First-principles data

Compound  Symmetry  Case  Theory  Remark  Result
o-hafnium oxide  Pca2_1, orthorhombic  H in an interstitial position, M_tot = 1 μ_B at q = 0, M_tot = 0 μ_B at q = -1, metastable state at q = 0  HSE  one charge is never the lowest (negative U); such values missed their lab check  luminescence band width at 0 K for capture of an electron by the defect with charge 0 0.69 eV; luminescence band width at 0 K for capture of a hole by the defect with charge -1 0.53 eV
c-silicon  -  Ge on a lattice site paired with a single vacancy, M_tot = 0 μ_B at q = 0, M_tot = 1 μ_B at q = -1, metastable state at q = -1  DD-r2SCAN  the spin is unsure; a lower electronic state was found; such values missed their lab check  luminescence band width at 0 K for capture of an electron by the defect with charge 0 0.12 eV; luminescence band width at 0 K for capture of a hole by the defect with charge -1 0.11 eV
beta-silicon nitride  P6_3/m, hexagonal  C substituting for N, at the N site with 3 Si neighbors (average distance 1.73 Å), spin moment 1 μB in the 0 charge state and 0 μB in the -1 charge state, with the -1 charge state in a metastable structure  DD-r2SCAN  such values missed their lab check  luminescence band width at 0 K for capture of an electron by the defect with charge 0 0.67 eV; luminescence band width at 0 K for capture of a hole by the defect with charge -1 0.66 eV
4H-silicon carbide  -  F substituting for C, C(k) site, total magnetization 1 μ_B (q = +2) and 0 μ_B (q = +1)  HSE  one charge is never the lowest (negative U); such values missed their lab check  luminescence band width at 0 K for capture of an electron by the defect with charge +2 0.31 eV
α-quartz silica  -  S substituting for O, net spin moment: 1 μB for charge +1, 0 μB for charge 0  r²SCAN  such values missed their lab check  luminescence band width at 0 K for capture of an electron by the defect with charge +1 0.63 eV
zinc-blende GeSi  F-43m, cubic  Ni substituting for Si, chemically ordered alloy, total spin moment of 1 μ_B in the -1 charge state and 2 μ_B in the -2 charge state  HISS  the spin is unsure; such values missed their lab check  luminescence band width at 0 K for capture of an electron by the defect with charge -1 0.10 eV
wurtzite gallium nitride  P6_3mc, hexagonal  Co substituting for Ga, net spin moment: 5 μB for charge +1, 4 μB for charge 0  HISS  such values missed their lab check  luminescence band width at 0 K for capture of an electron by the defect with charge +1 0.40 eV
β-gallium oxide  -  Ga monovacancy, at the Ga site with 4 O neighbors (average distance 1.84 Å), spin moment 1 μB in the -2 charge state and 0 μB in the -3 charge state, with the -2 charge state in a metastable structure  HISS  one charge is never the lowest (negative U); such values missed their lab check  luminescence band width at 0 K for capture of an electron by the defect with charge -2 0.59 eV
monoclinic ZrO2  P21/c  Co on Zr's site, net spin 4 μB at charge +1 and 5 μB at charge 0  HISS  the same atoms are lower as another defect; the spin is unsure; such values missed their lab check  luminescence band width at 0 K for capture of an electron by the defect with charge +1 0.64 eV